| formula | symmetry | theory | computed bandgap [eV] |
|---|---|---|---|
| Hf2TaWSi2 | P-4m2 | HSE06 hybrid DFT | 0.0 |